Computed values

At the HSE06 on r2SCAN+rVV10 geometries level, Al₀.₆₇Sc₀.₃₃N in the NaCl (B1) structure containing 2.08% lutetium on the metal sites (fully relaxed Al₃₁Sc₁₆LuN₄₈ supercell, one special quasi-random structure) (remark: this method missed its lab check) shows a theoretical Eg (counting any defect levels) of 2.30 eV.
At the LAK on r2SCAN geometries level, a Ga atom (bonded to 4 O; 3.85 Å from the defect) at an O vacancy holding two H (charge +2; as one H on metal and a hydroxyl; the missing O was bonded to 1 Ga and 3 Zn; nearest metals Ga at 1.7 Å, Zn at 2.1 Å, Zn at 2.2 Å, Zn at 2.7 Å and Ga at 3.0 Å) in amorphous In-Ga-Zn-O (In:Ga:Zn = 1:3:2) (remark: such values missed their lab check; a learned potential made the glass; includes a lasting rearrangement of the glass) shows a ⁷¹Ga C_Q of -15.5 MHz.
At the r2SCAN+rVV10 level, a freestanding ZrO₂ membrane with (010) faces and 8 cation layers, derived from the polar oIII polymorph (Pca2_1) (polarization along c, H₂O adsorbed on both sides, 2 per side per 27 Å² surface cell) (remark: not checked against measurements) shows a mean bond length in cation plane 1 from each surface, averaged over both sides of 2.139 Å, a mean bond length in cation plane 2 from each surface, averaged over both sides of 2.150 Å, a mean bond length in cation plane 3 from each surface, averaged over both sides of 2.150 Å and a mean bond length in cation plane 4 from each surface, averaged over both sides of 2.149 Å.
According to r2SCAN, a complex of substitutional magnesium on the zinc site and the hydrogen interstitial (Mg_Zn–Hᵢ) in IGZO [P2/m, no. 10] (Ga and Zn ordered in rows, charge +1, C1 symmetry, local vibrational mode: the highest of 3, mainly a stretch of O-H) has a fraction of the mode's kinetic energy localized on the defect's H atom of 0.95 and a fractional contribution to the kinetic energy of the mode from one oxygen atom located 0.97 Å from the defect hydrogen of 0.05.
At the r2SCAN level, substitutional tin on an tantalum site in a-Ta₄N₅ (avg. over sites) (remark: not checked against measurements; a learned potential made the glass; sites were chosen for an easy hop of the host's atom) shows a vacancy-mediated migration barrier into an adjacent Ta vacancy of 1.00 eV.
According to vdW-DF2, SiMe3(OEt) adsorbed on Co(0001), with a full layer of H in fcc hollows (not dissociated, surface concentration 1.19E14 cm-2) (remark: not checked against measurements) has an adsorbate binding energy Eb (more negative = stronger binding) of -0.51 eV.
According to LDA, Pca2_1 ZrO₂:(Al,Ge) with 12.5% Al and 6.25% Ge on the cation sublattice and 3.12% charge-compensating V_O on the O sublattice (cell and ions relaxed to zero stress, single Zr₂₆Al₄Ge₂O₆₂ SQS cell, single-domain state, 1 along the long axis, 3 along P measured from the fluorite phase) (remark: not checked against measurements; the polar phase is strongly distorted) has a d33,f (clamped film, along c) of -7.80 pm/V.
At the ωB97X-D3(BJ) level, gaseous HfH2Cl (name: chlorodihydridohafnium) shows a Hirshfeld charge of the hafnium atom of 0.60 e, a Hirshfeld partial charge on each hydrogen atom of -0.20 e, a Hirshfeld charge of the chlorine atom of -0.21 e, a net Hirshfeld spin population at the Hf site of 0.96, a spin population (Hirshfeld) of each hydrogen atom of 0.01 and a net Hirshfeld spin population at the Cl site of 0.02.
At the r2SCAN+rVV10 level, polar orthorhombic Hf₀.₅Zr₀.₅O₂ (space group 29) with cation-site Nd at 12.5% and compensating O vacancies on 3.12% of the O sublattice (fully relaxed Hf₁₄Zr₁₄Nd₄O₆₂ supercell, one special quasi-random structure) (remark: not checked against measurements) shows an isotropic aggregate bulk modulus, (KV + KR)/2 of 199 GPa and a Hill average of the shear modulus, μH of 87 GPa.
According to rev-vdW-DF2//r2SCAN+rVV10, the reaction C4H12NSi* + H2 → C4H13NSi + H* at a full inhibitor layer of bis(dimethylamino)dimethylsilane (bound by SiMe2(NMe2)2 → SiC4H12N* + C2H6N*; 1.3 per nm²) on bare tungsten(110) (surface cell area 1.48 nm²) (remark: r2SCAN+rVV10 missed its lab check on layers' densities and losses; the products lie above the transition state; the saddle covers only an earlier part of the step; the saddle may be that of another motion) has an energy barrier with respect to the adsorbed state of 0.22 eV and a TS energy relative to separated reactants of 0.17 eV.
According to r2SCAN-D4//PBE0-D3(BJ), the gas-phase reaction cyclo[CH(SiCl3)CHCHCHCH] → cyclo[C(SiCl2)CHCHCHCH] + HCl (remark: the same calculation in ωB97M-V missed its lab check on main-group barriers; the saddle lies below the separated products) has a ΔH‡(298 K), single step of 273.2 kJ mol⁻¹.
According to RPBE//PBE0-D3(BJ), the gas-phase reaction Mo(CH2CHCHCH2)3 → Mo(CH2CHCHCH2)2 + CH2CHCHCH2 (remark: not checked against measurements; a ground state's spin is unsure) has a ΔH_rxn at 298 K of 78.4 kJ mol⁻¹.
According to r2SCAN+rVV10, Ca/Hf co-substituted wurtzite AlN with cation-site fractions of 8.33% Ca and 8.33% Hf (fully relaxed Al₄₀Ca₄Hf₄N₄₈ supercell, one special quasi-random structure) has an average AIM (Bader) charge of Al of 2.49 e, an average AIM (Bader) charge of Ca of 1.43 e, an average AIM (Bader) charge of Hf of 2.33 e and an average AIM (Bader) charge of N of -2.39 e.
According to PBEsol on rescaled r2SCAN geometries, the chlorine interstitial (Clᵢ) in tantalum mononitride [P6̄2m, no. 189] (Cl at its most stable position, relative to Cl₂ gas) (remark: not checked against measurements; the small cell strains the interstitial, raising its energy) has a solution energy E_sol excluding zero-point energy of 6.38 eV and an E_sol incl. r2SCAN ZPE of 6.44 eV.
At the r2SCAN level, Zn/Hf co-doped zinc-blende GaN (12.5% Zn and 12.5% Hf, as fractions of cation sites) (fully relaxed Ga₃₆Zn₆Hf₆N₄₈ supercell, one special quasi-random structure) (remark: not checked against measurements) shows an energy relative to the wurtzite phase of 2.5 meV per formula unit.
At the r2SCAN+rVV10 level, a freestanding HfO₂ membrane with (101) faces and 8 cation layers, derived from the polar oIII polymorph (Pca2_1) (polar axis c, with 1 × (O²⁻ added on the positive face and O²⁻ taken off on the negative face) per 36 Å² cell) (remark: not checked against measurements) shows a distance between cation planes 7 and 8, counting from the positively polarised side of 1.698 Å.